First-principles data

Compound; Space group; Case; Method; Remark; Result
w-AlN:In with In at 25% of cation sites, filling adjacent (0001) cation layers successively; -; relaxed lattice, Al36In12N48 simulation cell; r2SCAN+rVV10; -; "crystallographic density 4.515 g/cm^3; effective polar phonon frequency (⊥ c) 586 cm⁻¹; effective polar phonon frequency (∥ c) 609 cm⁻¹"
titanium-doped wurtzite Al0.75Sc0.25N (18.8% of the cation sites) with 6.25% compensating cation vacancies; -; fully relaxed, single Al24Sc12Ti9N48 SQS; r2SCAN+rVV10; -; "crystallographic density 3.507 g/cm^3; effective polar phonon frequency (⊥ c) 595 cm⁻¹; effective polar phonon frequency (∥ c) 383 cm⁻¹"
S-doped wurtzite ZnO (2.08% anion substitution); -; relaxed lattice, Zn48O47S simulation cell; r2SCAN+rVV10; -; "crystallographic density 5.736 g/cm^3; effective polar phonon frequency (⊥ c) 401 cm⁻¹; effective polar phonon frequency (∥ c) 380 cm⁻¹"
solid Hf(C7H7)(C5H5) (C7H7 has SMILES C1=CC=C[CH-]C=C1); -; molecular crystal, space group Pnma, 4 formula units per primitive cell, hypothetical packing copied from the Zr analogue; rev-vdW-DF2; -; "dens. 2.381 g/cm^3; shortest lattice parameter 8.133 angstrom; intermediate unit cell dimension 10.483 angstrom; maximum cell length 10.950 angstrom; lowest zone-center optical phonon frequency 28 cm⁻¹"
solid Co(tBu-dad)2; -; crystal type: molecular, space group: P212121, formula units per primitive cell: 4; rev-vdW-DF2; -; "dens. 1.200 g/cm^3; shortest lattice parameter 9.144 angstrom; intermediate unit cell dimension 13.395 angstrom; maximum cell length 17.865 angstrom"
amorphous Mo54Si36O10; -; melt-quenched; GGA-PBEsol; a learned potential made the glass; mass-to-volume ratio m/V 7.52 g/cm^3
solid Zn2(C10H12NO)2(Et)2 (C10H12NO has SMILES CC(C)N=c1cccccc1[O-]); -; molecular crystal, space group P-1, 1 formula unit per primitive cell; rev-vdW-DF2; -; dens. 1.469 g/cm^3
(Li, P)-codoped w-GaN with Li on 4.17% and P on 4.17% of cation sites; -; fully relaxed, single Ga44Li2P2N48 SQS; r2SCAN+rVV10; -; "crystallographic density 5.902 g/cm^3; effective polar phonon frequency (⊥ c) 539 cm⁻¹; effective polar phonon frequency (∥ c) 520 cm⁻¹"
Nd-doped, O-deficient tetragonal HfO2 (P42/nmc) with Nd on 6.25% of cation sites and compensating vacancies on 1.56% of O sites; -; εxx = εyy = -2% referred to the polar phase's (001) plane, this phase's own lowest-energy orientation, one SQS realization, Hf30Nd2O63; r2SCAN+rVV10; the tetragonal cell is distorted, and is tetragonal only on average; "crystallographic density 10.521 g/cm^3; effective infrared-active mode frequency 238 cm⁻¹"
wurtzite Zn0.67Mg0.33O with Li on 4.17% of the cation sites and compensating vacancies on 2.08% of the O sites; -; stress-free, one quasi-random Zn30Mg16Li2O47 cell; r2SCAN+rVV10; -; "crystallographic density 4.590 g/cm^3; effective polar phonon frequency (⊥ c) 443 cm⁻¹; effective polar phonon frequency (∥ c) 396 cm⁻¹"
Sc-doped, O-deficient tetragonal ZrO2 (P42/nmc) with Sc on 6.25% of cation sites and compensating vacancies on 1.56% of O sites; -; εxx = εyy = +3% referred to the polar phase's (111) plane, this phase's own lowest-energy orientation, one SQS realization, Zr30Sc2O63; r2SCAN+rVV10; the tetragonal cell is distorted, and is tetragonal only on average; "crystallographic density 5.766 g/cm^3; effective infrared-active mode frequency 253 cm⁻¹"
Pca2_1 HfO2:Zr (25% of cation sites) with the dopants placed in successive adjacent cation planes perpendicular to the polar phase's c axis; -; relaxed lattice, Hf24Zr8O64 simulation cell; r2SCAN+rVV10; -; "crystallographic density 9.410 g/cm^3; effective infrared-active mode frequency 311 cm⁻¹"
(Sr, Si)-codoped w-AlN with Sr on 12.5% and Si on 12.5% of cation sites; -; fully relaxed, single Al36Sr6Si6N48 SQS; r2SCAN+rVV10; -; "crystallographic density 3.599 g/cm^3; effective polar phonon frequency (⊥ c) 579 cm⁻¹; effective polar phonon frequency (∥ c) 556 cm⁻¹"
amorphous Ta75Si25; -; without spin; r²SCAN; "not checked against measurements; a learned potential made the glass"; "mass-to-volume ratio 13.92 g/cm^3; density of states at the Fermi level 0.59 states/(eV atom)"
w-AlN:Sc with Sc at 41.7% of cation sites, filling adjacent (0001) cation layers successively; -; relaxed lattice, Al28Sc20N48 simulation cell; r2SCAN+rVV10; -; "crystallographic density 3.370 g/cm^3; effective polar phonon frequency (⊥ c) 591 cm⁻¹; effective polar phonon frequency (∥ c) 536 cm⁻¹"
orthorhombic Pca2₁ ZrO2; -; (011) growth plane, +3% biaxial strain; r2SCAN+rVV10; -; "crystallographic density 5.817 g/cm^3; effective infrared-active mode frequency 275 cm⁻¹"
AlNi; Pm-3m; N atoms dispersed at random in the lattice interstices, c = 6.1/100 per lattice site; GGA-PBEsol; -; "volumetric mass density 5.93 g/cm^3; volume dilatation referred to a perfect lattice of as many sites (uncertain by no less than 0.5 percentage points) 4.7 %"
solid Y(C2H12B2N)3(thf) (C2H12B2N has SMILES [BH3-][N+]([BH3-])(C)C); -; molecular crystal, space group Pca21, 8 formula units per primitive cell; rev-vdW-DF2; -; "dens. 1.128 g/cm^3; shortest lattice parameter 10.226 angstrom; intermediate unit cell dimension 20.276 angstrom; maximum cell length 21.379 angstrom"
P21/c monoclinic phase of Hf0.5Zr0.5O2 with Er dopants at 12.5% of cation sites and charge-neutralizing O vacancies at 3.12% of sites; -; fully relaxed, single Hf14Zr14Er4O62 SQS; r2SCAN+rVV10; -; "crystallographic density 8.004 g/cm^3; effective infrared-active mode frequency 338 cm⁻¹"
Y–Ga co-doped polar o-phase Hf0.5Zr0.5O2 (Pca2_1) with Y on 3.12% and Ga on 3.12% of cation sites, compensated by vacancies on 1.56% of O sites; -; fully relaxed, single Hf15Zr15YGaO63 SQS; r2SCAN+rVV10; -; "crystallographic density 8.054 g/cm^3; effective infrared-active mode frequency 297 cm⁻¹"
wz-Ga0.75Sc0.25N with a cation-site In concentration of 16.7%; -; fully relaxed, single Ga28Sc12In8N48 SQS; r2SCAN+rVV10; -; "crystallographic density 5.584 g/cm^3; effective polar phonon frequency (⊥ c) 525 cm⁻¹; effective polar phonon frequency (∥ c) 471 cm⁻¹"
ZrN; Fm-3m; Al randomly substituted for Zr, defect-to-lattice-site ratio 12.0:100, corresponding to 24% of the zirconium positions; GGA-PBEsol; -; "volumetric mass density 6.70 g/cm^3; volume dilatation referred to a perfect lattice of as many sites (uncertain by no less than 0.5 percentage points) -5.8 %"
tetragonal (P42/nmc) Hf0.5Zr0.5O2 doped with 6.25 at.% Ce (cation basis); -; εxx = εyy = +3% referred to the polar phase's (111) plane, this phase's own lowest-energy orientation, one SQS realization, Hf15Zr15Ce2O64; r2SCAN+rVV10; the tetragonal cell is distorted, and is tetragonal only on average; "crystallographic density 8.016 g/cm^3; effective infrared-active mode frequency 277 cm⁻¹"
Gd-doped polar orthorhombic HfO2 (Pca2₁) with Gd on 12.5% of cation sites and charge-compensating vacancies on 3.12% of O sites; -; (001) film, +2% biaxial strain, one Hf28Gd4O62 SQS; r2SCAN+rVV10; -; "crystallographic density 9.804 g/cm^3; effective infrared-active mode frequency 268 cm⁻¹"